Simulation summary

When a Ta substitutional on Hf in HfNiCuIn intermetallic (P-3m1, No. 164) (1 in every 8 substituted) is calculated with PET-MAD-S 1.6 (machine-learned potential), the substitutional energy is 1.1 eV. When the (100) face of CuIn2PSe2 (I-4m2, No. 119) (t_film = 8.2 Å) is calculated with r2SCAN, the surface energy is 0.5 J m-2. When a neutral Ba vacancy defect in barium iridium nickel arsenide BaIrNiAs2 (I-4m2, No. 119) (25-atom supercell, elemental reference states) is calculated with PBEsol, the ΔE_f is 2.6 eV. When PdNiCuSn intermetallic (Pmmm, No. 47) is calculated with HSE06, the density of states within about 0.4 eV of the Fermi energy is 0.315 states/eV per atom. We ran mBEEF on titanium aluminide (Pmma, No. 51) and found that its density of states within about 0.2 eV of the Fermi energy is 1.010 states/eV per atom. When the (110) face of BaAgSbSe3 (P21/m, No. 11) (t_film = 11.3 Å) is calculated with HSE06, the IP is 4.7 eV. When an Al substitutional on Pb in strontium calcium lead sulfide Sr2CaPbS4 (P2/m, No. 10) (doped with 16.7% aluminum) is calculated with DD-RSH-CAM, the calculated widest gap in the density of states around E_F is 1.555 eV, the calculated energy gap between occupied and unoccupied states is 1.323 eV, the total magnetization of the cell is 1 μB and the max. atomic spin moment m_s is 0.316 μB. We ran HISS on the (010) surface of In4GaAs2Sb3 (Imm2) (8.9 Å film) and found that its IP is 5.1 eV. When Pb substituting for Ag (5-fold site) in Ag2HPO4 (P3112) (1 in 6) is calculated with r2SCAN+rVV10, the substitutional energy is -0.7 eV. When a Ge substitutional on As in ordered Hf0.5Ti0.5As0.5P0.5 (P-3m1, No. 164) (1 in every 8 substituted) is calculated with HSE06, the density of states within about 0.4 eV of the Fermi energy is 0.263 states/eV per atom. When a Mn substitutional on Sc in MgSc2Ir intermetallic (Fm-3m, No. 225) (1 in every 16 substituted) is calculated with r2SCAN, the substitutional energy is 0.8 eV. We ran PBEsol on a Zn substitutional on Ag in barium uranium silver sulfide Ba3UAgS6 (R-3c, No. 167) (1 in every 4 substituted) and found that its a is 12.12 angstrom, its lattice parameter c is 13.56 angstrom, its average distance from the dopant site to its 6 nearest neighbors is 2.691 angstrom and its ΔV/V (per-atom volumes) is -0.465 %. When a sheet of Co2AsTe2 (P63/mmc) (4 layers) is calculated with HSE03 (remark: doubtful), the workfunction is 5.0 eV. When the (100) surface of Rh3Ga (Pmmn) (4.4 Å film) is calculated with r2SCAN, the surface energy is 1.7 J m-2. We ran PBEsol on a (101) film of TaCu intermetallic (~10 Å slab cut parallel to {221} of the cubic parent structure, with Ag occupying the outermost Cu sites) and found that its nearest-neighbor distance averaged over all atoms is 2.612 angstrom, its separation of the outermost nuclei along the surface normal is 9.943 angstrom and its nearest-neighbour separation between a substitutional atom and the host film is 2.614 angstrom. When Sb substituting for Se (site 1 of 6) in TaWSSe3 (Cm) (1 in 12) is calculated with SevenNet-l3i5 (machine-learned potential) (remark: doubtful: it includes the strain energy of another functional's geometry), the substitutional energy is 1.2 eV. We ran LDA on the (100) face of tungsten titanium oxide WTiO4 (P21212, No. 18) (t_film = 7.0 Å) (remark: doubtful: it includes the strain energy of another functional's geometry) and found that its surface energy is 1.7 J m-2. When the (11-20) face of Ta2AlC MAX phase (P63/mmc, No. 194) (t_film = 4.6 Å) is calculated with PBEsol (remark: doubtful), the density of states within about 0.2 eV of the Fermi energy is 0.439 states/eV per atom. We ran DD-r2SCANH on a neutral Ga vacancy defect (site 2 of 2) in yttrium indium gallium nitride Y3In3Ga2N8 (Pm, No. 6) (32-atom simulation cell) and found that its calculated widest gap in the density of states around E_F is 1.774 eV, its calculated energy gap between occupied and unoccupied states is 1.774 eV, its total magnetization of the cell is 3 μB and its max. atomic spin moment m_s is 0.724 μB. We ran MACE-MPA-0 (machine-learned potential) on the (110) surface of Co (Fm-3m) (8.6 Å film) and found that its surface energy is 2.6 J m-2. Experiment gives Co (Fm-3m) a mean surface energy of 2.282 J/m² (high temperature, near melting point). When Ca3V2O8 (R-3m) is calculated with HLE17, the energy at which optical absorption first reaches 10 per micrometre is 3.796 eV, the optical reflectivity at a wavelength of 589 nm is 13.73 %, the real part of the complex refractive index at 589 nm is 2.177, the k at 589 nm is 0.000, the real part of the complex refractive index at 193 nm is 2.281 and the k at 193 nm is 0.996. In the lab, Ca3V2O8 (R3c) shows a refractive index of 1.89 (single crystal). When the lanthanum gold silicide LaAuSi (P63/mmc, No. 194) is calculated with r2SCAN+SOC, the E_form is -1.0 eV/atom. When ZnScAlSnN4 (Pm, No. 6) is calculated with PET-OMat-S (machine-learned potential), the arithmetic mean of the Voigt and Reuss shear moduli is 63.71 GPa, the E_Hill is 166.1 GPa, the Γ-point frequency of the computational cell's topmost phonon branch is 668.5 cm-1, the ΔH_mix relative to ZnSc2SnN4 (Pm) and ZnAl2SnN4 (Pm) is 17.21 meV atom⁻¹, the ν_VRH is 0.304 and the v_L (polycrystal) is 6.786 km/s. We ran optB86b-vdW on RuRh2Al3 intermetallic (P4/mmm, No. 123) and found that its density of states within about 0.4 eV of the Fermi energy is 0.308 states/eV per atom.